Computed values

Compound, Case, Method, Remark, ¹⁷O NMR quadrupolar coupling parameter C_Q [MHz]
a-InGaZnO (In:Ga:Zn = 1:3:2), "O atom (bonded to 3 Ga; 3.66 Å from the defect) at interstitial H (charge -1; as a hydroxyl; nearest metals Ga at 2.5 Å, Zn at 2.5 Å, Ga at 2.6 Å, In at 3.0 Å and Zn at 3.4 Å)", HSE06 on r2SCAN geometries, "such values missed their lab check; a learned potential made the glass; metals trap two of the electrons, and in HSE06 such forms are almost never as stable as charge +1", 5.52